Simulation summary

r2SCAN predicts that ordered Mg0.5Cd0.5Te (C2/m) has an a-axis lattice constant of 14.13 Å, a unit-cell edge length b of 4.253 Å and a cell length c of 7.385 Å.
SevenNet-l3i5 (machine-learned potential) gives a neutral Tl vacancy (VTl) in PdTl2ClBr3 (Amm2) (28 atoms per supercell, pure elements as reference) a defect formation enthalpy ΔHf of 1.70 eV.
LDA predicts that the Al2Cu2Ca (100) surface (I4/mmm) (8.3 Å slab) has a vacuum work function of 3.61 eV.
HSE12s gives the (100) surface of CaRuCoAs2 (I-4m2) (7.9 Å film) (remark: doubtful: it includes the strain energy of another functional's geometry) an E_surf of 1.41 J/m^2.